Simulation summary

According to transition-state theory on r2SCAN+rVV10, a single Au adatom on 1.5%-biaxially-tensile-strained monolayer WS2 (remark: this method missed its lab check on barriers; the prefactor is assumed, and may be tenfold off; only a scale, as the barrier is under 3 kT) has a site-to-site jump frequency per path along the easiest direction at 250 °C of 1.2e+12 s⁻¹ and a site-to-site jump frequency per path along the easiest direction at 400 °C of 2.5e+12 s⁻¹.
According to r2SCAN on HSE06 geometries, a N–Si defect pair (N_i–Si_Al) in wurtzite AlN in P6_3mc (charge -1, spin 1/2, about C1 symmetry, nucleus: N with 1 Si at 1.82 Å and 3 Al at 1.89 to 1.90 Å, 1.82 Å from the atom with the most spin, mean of 2 alike) (remark: this charge is never the stable one) has a ¹⁴N nuclear quadrupole coupling constant of 0.86 MHz and a N↑ − N↓ in the atom's Voronoi cell of 0.080 electrons.
At the r²SCAN level, decohesion at a (111) layer of zirconium atoms substituting for iridium in Ir in Fm-3m (Γ_Zr = 3.91 nm⁻² (1 per 4 primitive 2D cells), cell charge q = 0, cleavage between atomic planes spaced by 2.22 Å, pre-cleavage state with Zr in the host) shows a Bader charge on Zr of 1.80 e, a shortest zirconium-iridium distance of 2.718 Å and an out-of-plane expansion at the sheet of 0.13 Å.
At the DD-PBE0 on HSE06 geometries level, a Zr–Sc defect pair (ZrHf–ScHf) in baddeleyite-type HfO2 (charge +1, spin 1, about C1 symmetry, nucleus: O with 1 Zr at 2.04 Å, 1 Hf at 2.07 Å and 1 Sc at 2.16 Å, 2.56 Å from the atom with the most spin) shows a ¹⁷O isotropic hyperfine coupling constant of -6.49 MHz, a ¹⁷O anisotropic HFCC A_aniso (A∥ = A_iso + 2A_aniso) of -7.40 MHz, a ¹⁷O quadrupolar coupling constant C_Q of -1.60 MHz and a N↑ − N↓ in the atom's Voronoi cell of 0.088 electrons.
According to r²SCAN, a pair made of vanadium substituting for Si and F substituting for C in 4H-SiC (4H polytype, +2 charge state, C1 symmetry) has a d_min(F–Si) at the defect of 1.863 Å and a total spin magnetic moment of 2 μB.
According to HISS, a vacancy–Sn defect pair (VSi–SnSi) in alpha-quartz SiO2 (spin magnetic moments of 1 and 0 μB in charge states -1 and -2, respectively, metastable in charge state -2) (remark: the same atoms are lower as another defect; it has rearranged away from the named sites; this method missed its lab check) has a (2-/-) charge transition level above the VBM of 4.44 eV and a (2-/-) charge transition level below the CBM of 4.53 eV.
At the r2SCAN on HSE06 geometries level, Pd substituting for Si (PdSi) in zinc-blende Si0.5Ge0.5 (an ordered alloy, charge +1, spin 1/2, about C3v symmetry, nucleus: Ge with 3 Si at 2.39 to 2.42 Å and 1 Pd at 2.45 Å, 4.06 Å from the atom with the most spin, mean of 3 alike) (remark: sensitive to the k-mesh) shows a N↑ − N↓ in the atom's Voronoi cell of 0.034 electrons.
At the optB88-vdW//rev-vdW-DF2 level, cyclo[C(CHC)CHCHCHCH]* → cyclo[C(CC)CHCHCHCH]* + H* on Al/Ru-terminated RuAl(110) (remark: not checked against measurements) shows a reaction energy E_rxn, non-interacting separate adsorbates of 0.11 eV.
At the r2SCAN+rVV10 level, the etch step (*Ge)SiBr3 + Br(g) → *Ge• + SiBr4(g) (Br• breaking the last Si-Ge back bond, from the Si side) on Ge(111), with one H on each top Ge atom (1.25 nm² cell) (remark: this method missed its lab check on barriers; a barrierless path may exist; its electronic state is in doubt; semilocal DFT tends to lower or remove radicals' barriers; the gas has taken charge in one state, which semilocal DFT tends to put too low) shows a barrier height measured from the adsorbed state of 0.16 eV.
According to DD-PBE0 on HSE06 geometries, an interstitial Ir atom (Ir_i) in zinc-blende GaAs (charge +2, spin 1/2, about Cs symmetry, nucleus: As with 1 Ir at 2.44 Å and 3 Ga at 2.48 Å, 2.44 Å from the atom with the most spin) has a C_Q(⁷⁵As) of 17.9 MHz and a N↑ − N↓ in the atom's Voronoi cell of 0.127 electrons.
At the RPBE//r2SCAN+rVV10 level, the reaction In(OH)* + 2 F* → In vacancy + InF2(OH)(g) at a top In atom (originally bonded to 3 O and 3 F) on fluorinated bixbyite In2O3(111), with 3.4 F per nm² (1.78 nm² cell) (remark: not checked against measurements) shows a desorption energy of the volatile etch product of 3.91 eV.
At the r2SCAN+rVV10//rev-vdW-DF2 level, the reaction CH3CH(CH3)NCHCH* → CH3CH(CH3)N* + C2H2* on Al-terminated Ni2Al3(10-11) (remark: the same calculation in rev-vdW-DF2 missed its lab check) shows an activation energy (E_a) relative to the adsorbed reactant state of 1.26 eV.
According to HSE06, Ga vacancy (V_Ga) near the heterojunction of pseudomorphic Al0.25Ga0.75N with GaN(0001) (1.6 Å deep in GaN from interface 2, the N-polar (000-1) face of GaN in contact with Al0.25Ga0.75N, 4-fold N coordinated) (remark: one site in one model; this method missed its lab check) has an isotropic 14N hyperfine splitting constant of the atom bearing the most spin density, in the 0 charge state of 12.9 MHz.
According to r²SCAN, the Cl-O pair (Cl on Mo's site and interstitial O) in Mo in Im-3m (108-site supercell) has a Cl–O separation in the most stable configuration found of 2.36 Å.
According to LAK on r2SCAN geometries, an In atom (bonded to 5 O; 3.10 Å from the defect) at an O vacancy with one H 4.0 Å away (charge -1; as H on metal; the missing O was bonded to 4 In; the metals nearest to the vacant site are In at 1.7 Å, In at 1.9 Å, In at 2.0 Å, Zn at 3.7 Å and Ga at 3.8 Å) in amorphous In-Ga-Zn oxide (In:Ga:Zn = 4:1:1) (remark: such values missed their lab check, which had only other elements; a learned potential made the glass; metals trap two of the electrons, and in HSE06 such forms are almost never as stable as charge +1) has an indium-115 quadrupolar coupling C_Q of 128 MHz.
According to harmonic transition-state theory on RPBE//rev-vdW-DF2, the reaction HCl* → Cl* + H* on Si-terminated IrSi(011) (axes b < a < c) precovered with 8.9 Cl per nm² (periodic surface cell of 1.57 square nanometres) (remark: any barrier to entering the layer is left out) has a log10(reaction probability per collision from the gas) at 300 °C, site blocking by the layer ignored of -10.6.
According to HSE06 on r2SCAN+rVV10 geometries, B1-phase AlN with B occupying 4.17% and Y occupying 4.17% of cation sites (σ = 0, single SQS configuration, Al44B2Y2N48) (remark: the same calculation in r2SCAN+rVV10 missed its lab check) has an energy relative to the wurtzite-type (B4) structure of 344.3 meV per formula unit.
At the r²SCAN level, C substituting for Ga (CGa) in ordered Ga0.75Al0.25P in P-43m (ordered phase of the alloy) shows a Bader charge on C for defect charge state q = +1 of -1.09 e, a Bader charge on C for defect charge state q = 0 of -1.39 e and a Bader charge on C for defect charge state q = -1 of -1.79 e.
According to r²SCAN, polar orthorhombic (Pca21) ZrO2 with Nd on 6.25% of the cation sites and compensating vacancies on 1.56% of the O sites ((111) film at 0% biaxial strain, one quasi-random Zr30Nd2O63 cell, uniform polarization reversal with oxygen crossing the cation planes, through Pbcm) (remark: the same calculation in r2SCAN+rVV10 missed its lab check; real films switch at far lower fields) has an E_c,int from the path's maximum slope, forward direction of 15.4 MV/cm and an E_c (intrinsic, max. path slope, backward) of 14.7 MV/cm.
At the HISS level, an As vacancy near the interface of Al2O3 on As-terminated GaAs(001) (6.5 Å into the GaAs from interface 1, the upper As-terminated (001) face of GaAs against Al2O3, at a site bonded to 4 Ga) (remark: one site in one model; the same calculation in HSE06 missed its lab check) shows a +3/+1 trap level above the GaAs valence band edge of 0.06 eV.
According to HSE06, a Si dangling bond back-bonded to three O atoms near the SiO2/Si(110) interface (4.3 Å into the amorphous SiO2 from interface 2, total charge 0, reaction: Si-H + H2O → Si-OH + H2) (remark: one path at one site in one model; may include a change elsewhere in the stack; the reactants have a lower arrangement; not checked against measurements) has an E_a,fwd of 0.90 eV and a reaction energy, ΔE of -1.21 eV.
According to rev-vdW-DF2, the reaction Ta((CH3)3CN)(N(CH3)2)2* → Ta((CH3)3CN)(N(CH3)2)* + N(CH3)2* on N-terminated ε-TaN(10-11) (remark: this method missed its lab check) has an activation energy (E_a) relative to the adsorbed reactant state of 0.95 eV.
According to ωB97M-V/SMD//B3LYP-D4, the intermediate in the aqueous oxidation of the Si-Si bond of SiF3-Si(OH)3 (a cluster model of silicon) by peracetic acid (3 further explicit waters, etchant at 1 mol/L, multistep oxidation; at this point: adduct) has a Wiberg index of the scissile Si–Si bond to the leaving group of 0.77, an intrinsic atomic orbital partial charge on the central silicon atom of 1.57 e, a q_IAO(leaving Si) of 1.46 e and a Wiberg bond index (WBI) for the new Si-O bond of 0.49.
At the r2SCAN+rVV10 level, the reaction Si-N + H2 → Si-H + H-N of one molecule with one Si-N bond in Hf2Si2O5N2 (amorphous) (at one 1.78 Å bond picked for a low product, with the attacked Si bonded to 3 O and 1 N, and the leaving N to 3 Si at angles of 116° and 120° to the bond, with the molecule beside it, before it reacts) (remark: a learned potential made the glass) shows a Bader charge on Si at the site of attack of 3.21 e, a net Bader charge on the departing N of -2.30 e, a Bader charge q of the attacking H from the incoming molecule of 0.02 e and a partial charge (Bader) on the transferred H of -0.02 e.
According to LAK on r2SCAN geometries, a Zn atom (bonded to 4 O at 1.90 to 2.11 Å) in amorphous In-Zn oxide (In:Zn = 2:1) (defect-free, quenched sample 7) (remark: such values missed their lab check; a learned potential made the glass; the sign means little, as η is near 1) has a QCC C_Q for Zn-67 of 22.7 MHz.
According to r²SCAN, cleavage on the (111) plane of PbTe in Fm-3m (with a stepped cut in a cell of 4.62 × 8.00 Å) (remark: not checked against measurements; may depend on the slab's thickness) has a relaxed cleavage energy (sum over both faces, most stable structure found in r2SCAN) of 0.667 J m⁻².
At the r²SCAN level, a Si–Cd defect pair (SiGa–CdGa) in wurtzite GaN (charge 0, C1 symmetry, local vibrational mode: the 10th highest of 10 found about its light atoms, in a phonon gap) (remark: its lab check passed, but had no case like this; the defect has a further local mode, which wasn't calculated) shows a change in harmonic wavenumber when the defect's silicon-28 atom is replaced by silicon-30 of -5.4 cm⁻¹.
According to transition-state theory on r2SCAN+rVV10, the reaction WCl5 → WCl4* + Cl* (dissociative adsorption) on bare Pd(111) surface (1.05 nm² simulation cell) (remark: this method missed its lab check on barriers; its electronic state is in doubt; r2SCAN+rVV10's magnetism here may be an artefact) has a base-10 logarithm of the rate constant (s⁻¹) at 100 °C, with the adsorbed state as the initial state of 10.5, a base-10 logarithm of the rate constant (s⁻¹) at 200 °C, with the adsorbed state as the initial state of 11.0, a base-10 logarithm of the rate constant (s⁻¹) at 300 °C, with the adsorbed state as the initial state of 11.4 and a base-10 logarithm of the rate constant (s⁻¹) at 400 °C, with the adsorbed state as the initial state of 11.6.
At the r2SCAN on HSE06 geometries level, Al on Ga's site next to Zn on Ga's site in β-Ga2O3 in C2/m (charge +1, spin 1, on the Ga site with 4 O at a mean 1.84 Å and the Ga site with 6 O at a mean 2.00 Å, about C1 symmetry, nucleus: O with 1 Ga at 1.92 Å, 1 Al at 1.97 Å and 1 Zn at 2.02 Å, with the most spin) (remark: in a test radical the isotropic part was over 25% off the all-electron value) shows a ¹⁷O isotropic hyperfine coupling constant of -47.3 MHz and a ¹⁷O anisotropic HFCC A_aniso (A∥ = A_iso + 2A_aniso) of -49.4 MHz.
According to r2SCAN+rVV10, one Ne atom in GeSe2 (amorphous) (remark: not checked against measurements; a learned potential made the glass) has a solution energy E_sol at the lowest-energy site (gas-phase reference, negative = bound, median over 5 simulation cells) of -0.13 eV and a zero-point-corrected solution energy at the lowest-energy site (gas-phase reference, negative when bound, median over 5 cells) of -0.12 eV.
At the r2SCAN+rVV10 level, a shorted capacitor of polar (Pca21) ZrO2 (001) between VO2-ended SrVO3(001) electrodes (8 cation planes thick, cubic perovskite SrVO3 strained to fit the film, abrupt single-domain model, polarization counted from cubic fluorite) (remark: not checked against measurements; the electrode is strained by up to 6.3%; an electrode reconstructed; sensitive to spin) shows an out-of-plane electric field in the film (negative when opposite to the polarization) of 7.8 MV/cm.
According to HISS, an interfacial In dangling bond backed by two P and one O, with F added, in HfO2 on In-terminated InP(001) (1.0 Å deep in InP, measured from interface 2, its cation-terminated (001) bottom face adjoining HfO2) (remark: one site in one model; the site was built around H, so may be tight; a lower structure may be missing; the passivant also bonds to other atoms; its depth differs with its charge; not checked against measurements) has a fluorine binding energy (positive when bound, relative to the free atom) for a charge-conserving reaction at q = +1 of 2.42 eV.